When the band of the bend of GeH bonded to Si (one mode per cell) at the reacting site after the step GeH3* → GeH* + H2(g) (at two bonded surface atoms (Si-GeH3 and Si-H)) on otherwise hydrogen-covered silicon (110) face (cell area 1.3 nm²) is calculated with rev-vdW-DF2 (remark: not checked against measurements; the product may have lower forms), the infrared intensity (per cell, field normal to the surface) is 1.5 km/mol. We ran r²SCAN+rVV10 on H2S adsorbed on bare Ni(111) (coverage 1.20 per nm², intact) (remark: this method missed its lab check; at best metastable, as a reacted form is lower in r2SCAN+rVV10) and found that its adsorption energy (negative if bound) is -0.89 eV. We ran RPBE//rev-vdW-DF2 on Cp adsorbed on Ni-terminated δ-Ni2Si(100) (axes b < a < c) (remark: the same calculation in rev-vdW-DF2 missed its lab check) and found that its formation energy (against CH4(g) and H2(g)) is 6.15 eV. When SiH₂Cl₂(ads) → SiH₂Cl(ads) + Cl(ads) on the W(110) surface is calculated with harmonic transition-state theory on RPBE//rev-vdW-DF2 (remark: it probably has a faster way to split), the log10 of the forward rate constant in s⁻¹ (200 °C) is 12.4, the log10 of the forward rate constant in s⁻¹ (300 °C) is 12.5, the log10 of the forward rate constant in s⁻¹ (400 °C) is 12.5, the log10 of the backward rate constant in s⁻¹ (300 °C, per site at unit coverages) is 6.0 and the log10 of the reaction probability per collision from the gas (300 °C) is 0.0. When splitting of CH₃C(C)CHCCH₂* into co-products CH₃C(C)CH* and CH₂C* on the (0001) face of ruthenium is calculated with r²SCAN+rVV10//rev-vdW-DF2 (remark: not checked against measurements), the reaction energy (each species adsorbed separately) is -0.27 eV. We ran ωB97X-D3(BJ) on gaseous VOCl3 and found that its dipole moment is 0.34 D. When Cl substituting for Mo in an off-center position in trimolybdenum silicide (Mo₃Si) (space group Pm3̄n, No. 223) is calculated with RPBE (remark: not checked against measurements), the formation energy relative to that of Cl's most stable site (extreme Mo-rich limit, where a native defect costs no energy) is 1.15 eV, the formation energy relative to that of Cl's most stable site (extreme Si-rich limit, where a native defect costs no energy) is 0.00 eV and the formation energy relative to that of Cl's most stable site (chemical potentials midway between their two extremes) is 0.00 eV. We ran r²SCAN with semicore states on an O atom (bonded to 1 In, 1 Ga and 1 Zn at 1.82 to 2.08 Å) in low-density amorphous InGaZnO₄ (5.24 g/cm³) (non-defective cell, melt-quench realization 7) (remark: such values missed their lab check; a learned potential made the glass) and found that its quadrupole coupling C_Q of ¹⁷O is 4.31 MHz. When gaseous Ru(dmae)2 (dmae: 2-dimethylaminoethoxo) is calculated with ωB97M(2)//PBE0-D3(BJ) (remark: a ground state's spin is unsure), the energy of the broken-symmetry singlet relative to the triplet is -0.8 kJ/mol. When CH₂CHCHCH₂O(ads) → CH₂CHCHCHO(ads) + H(ads) on the Rh(111) surface is calculated with optB88-vdW//rev-vdW-DF2 (remark: the same calculation in rev-vdW-DF2 missed its lab check), the activation barrier from the adsorbed reactant is 0.28 eV. We ran r²SCAN+rVV10 on the reaction O-H* + PCl3 → O-PCl2* + HCl on amorphous SiO₂ with 4.1 OH per 100 Å² of surface (1.45 nm² supercell) (remark: one patch of a glass that a learned potential made; the slab has a lower form) and found that its lower bound on the transition state's imaginary frequency is 162 cm-1 and its zero-point correction to the transition-state energy (relative to the separated reactants) is -0.01 eV. We ran r²SCAN+rVV10 on a free-standing (001) slab of monoclinic (P21/c) HfO₂ with 4 cation layers (each face losing 2 O per 26 Å² and gaining 2 F for every O lost) (remark: not checked against measurements) and found that its mean bond length of F bound to 1 cation (at the surface) is 1.89 Å, its mean Bader charge of F bound to 1 cation (at the surface) is -0.65 e, its mean bond length of F bound to 2 cations (at the surface) is 2.08 Å, its mean Bader charge of F bound to 2 cations (at the surface) is -0.73 e, its mean bond length of O bound to 3 cations (at the surface) is 2.08 Å and its mean Bader charge of O bound to 3 cations (at the surface) is -1.30 e.